indium-doped HfO₂ in the polar Pca2_1 phase, In on 6.25% of cation sites with compensating V_O on 1.56% of O sites, (001) epitaxial film, biaxial strain of +2%, alloy modelled by one Hf₃₀In₂O₆₃ SQS, spatially uniform switching via a tetragonal structure; LDA (remark: not checked against measurements; the tetragonal structure is no minimum here, so the path may pass by others); reaction energy of polarization switching, E_final − E_initial, without dopant rearrangement: 0.9 meV per formula unit; Ps along c (ΔP/2): 47.2 μC cm⁻²
amorphous In-Zn oxide (In:Zn = 1:3), O atom (bonded to 2 In and 2 Zn at 1.96 to 2.18 Å), defect-free, quenched sample 6; r²SCAN (remark: such values missed their lab check; a learned potential made the glass); C_Q(¹⁷O): 1.12 MHz; EFG tensor asymmetry: 0.47
bare GaN(10-10), etch step *GaCl2 + Cl2(g) → *GaCl2-Cl + Cl (on 1 N), where Cl is shared with Ga (Cl2 splitting its Cl-Cl bond; once the site has reacted with 2 Cl2), 0.99 nm² cell; r2SCAN+rVV10 (remark: the reference surface relaxed to a lower form; the saddle covers only a later part of the step; the site starts with other ligands than the equation's); Ga-Cl distance at the transition state (a bond that the reaction forms): 2.88 Å; TS bond distance of the Cl–Cl bond cleaved in the reaction: 3.33 angstrom
MgZn7Se8 in F-43m, K on Mg's site, an ordered alloy; r²SCAN; Bader charge on K for defect charge state q = +1: 0.79 e; Bader charge on K for defect charge state q = -1: 0.75 e